Computed values

At the r2SCAN level, cubic AlIrV₆ [Pm3̄] shows an a-axis length of 4.760 Å. At the PBEsol level, triclinic KSb₂Se₄ [P1̄] shows an a-axis length of 6.276 Å, a unit cell dimension b of 7.057 Å and a c-axis lattice parameter of 9.399 Å. At the r2SCAN level, Zn_Cd in stannite SnCdCu₂Te₄ (1 of 4 replaced) shows an a-axis length of 6.224 Å, a c-axis lattice parameter of 12.33 Å, a mean dopant–neighbour distance over the 4 closest atoms of 2.691 Å and a volumetric strain based on volume per atom of -1.300 %. At the HSE06 level, Bi2S2Se [Immm] shows an a-axis length of 4.095 Å, a unit cell dimension b of 5.530 Å, a c-axis lattice parameter of 13.24 Å, a density ρ of 6.215 g/cc, a mean nearest-neighbour distance of 2.814 Å and a closest atom–atom distance of 2.784 Å.